First-principles data

| formula | space group | system | theory | remark | result |
|---|---|---|---|---|---|
| amorphous Ga-Zn mixed oxide with a molar Ga-to-Zn ratio of 1:5 | - | Zn atom (bonded to 3 O and 1 H; to 4 O without the defect; 1.85 Å from the defect) at an O vacancy holding one H (charge +1; as H on metal; the missing O was bonded to 4 Zn; nearest metals Zn at 1.8 Å, Zn at 1.9 Å, Zn at 2.6 Å, Zn at 2.7 Å and Zn at 3.1 Å) | r2SCAN | not checked against measurements; a learned potential made the glass; without the cell's charged background, about 0.2 eV higher per unit of positive charge; with the core hole its sign may differ | Zn 1s BE shift (initial state only) vs. mean Zn BE of the defect-free film 0.62 eV; ΔE_B(Zn 1s, initial state) with respect to the same site in the defect-free cell 0.48 eV |
| CF2 adsorbed on bare 4H-SiC(11-20) | - | coverage 0.93 per nm², intact | r²SCAN+rVV10 | this method missed its lab check; at best metastable, as a reacted form is lower in r2SCAN+rVV10 | ΔE_ads (negative means binding) -3.13 eV |
| cubic rhodium aluminide | Pm-3m, no. 221 | vacancy-mediated migration of Re, on Rh's site, paired with a vacancy of Rh | optB86b-vdW on r²SCAN geometries | not checked against measurements; activation energies built on it missed their lab check | E_m (3D) 4.29 eV; E_saddle,max (solute hops) − E_min (solute–vacancy pair) 4.29 eV |
| gaseous SnH2(NHMe2) | - | name: (dimethylamine)dihydridotin | binary-encounter-Bethe (BEB) theory on G0W0 levels//ωB97X-D3(BJ) | not checked against measurements | electron energy at the peak of the ionisation cross section 61 eV |